Simulation summary

Task: estimate the HSE06 result for Si on C's site near the interface of nitrided SiO2 on the polar faces of 4H-SiC (0.4 Å into the 4H-SiC from interface 2, the C face, (000-1), of 4H-SiC against nitrided SiO2, at a site bonded to 1 O + 3 Si) (remark: one site in one model; one charge is only metastable; a charge may be bound only by the small cell; this method missed its lab check).
Answer: vertical level above valence band of 4H-SiC (charge -1 to 0) 3.19 eV, relaxation energy after the vertical transition (charge -1 to 0) 0.46 eV and mass-weighted displacement ΔQ between the charge states (0/-1) 1.1 amu^½ Å

Task: estimate the HSE06 result for a near-interface carbon interstitial in Al2O3/4H-SiC(0001) (interface 1 of 4H-SiC(0001) (Si face) with Al2O3, 4.4 Å into the 4H-SiC, 1 C + 2 Si neighbours bonded for q = +2, 1 C + 3 Si for q = -2) (remark: one site in one model; this method missed its lab check).
Answer: vertical level above valence band of 4H-SiC (charge -1 to -2) 3.27 eV, relaxation energy after the vertical transition (charge -1 to -2) 0.48 eV, vertical level above valence band of 4H-SiC (charge -2 to -1) 2.24 eV, relaxation energy after the vertical transition (charge -2 to -1) 0.54 eV and mass-weighted displacement ΔQ between the charge states (-1/-2) 1.4 amu^½ Å